Q: What does PBEsol on HSE06 geometries give for Mo_Hf in baddeleyite-type hafnium(IV) oxide (charge -1, spin 3/2, about C1 symmetry, nucleus: Hf with 7 O at 2.03 to 2.24 Å, 3.35 Å from the atom with the most spin) (remark: hardly checked against measurements for such a metal; the isotropic part lacks core polarization)?
A: The isotropic ¹⁷⁷Hf hyperfine coupling a is 5.68 MHz and the axial ¹⁷⁷Hf hyperfine coupling b (A∥ = a + 2b) is -0.26 MHz.